First-principles data

We ran r²SCAN on an O atom (bonded to 2 In and 1 Ga at 1.95 to 2.13 Å) in amorphous InGaZnO4 (defect-free, quenched sample 8) (remark: such values missed their lab check; a learned potential made the glass) and found that its ¹⁷O quadrupole coupling C_Q (eQV_zz/h) is 2.89 MHz and its asymmetry parameter of the nuclear quadrupole interaction is 0.50.